Formula & System & Theory & Remark & Si 2p3/2 binding energy (referenced to the Fermi level, calibrated to one measured line) [eV] \\
\hline
pristine TiN (100) facet & Si atom (in H9NSi3; bonded to 3 H and N) of reacted trisilylamine (rearranged), at a coverage of 0.86/nm² & r²SCAN ΔSCF on r²SCAN+rVV10 geometries & its lab check passed, but had no case like this; other products may be lower & 101.92 \\